Cs₂CdIBr₃ (P4/nmm, #129) by DFT-r2SCAN => magnetization M 0.00 Bohr magnetons per atom
orthorhombic potassium calcium trichloride by r2SCAN+rVV10 => magnetization M 0.00 Bohr magnetons per atom
KSrBiF₆ (P-6, #174) by DFT-HSE06 => magnetization M 0.00 Bohr magnetons per atom
K₂LiFeCl₆ (P2₁/c, #14) by r2SCAN+U+rVV10 => magnetization M 0.00 Bohr magnetons per atom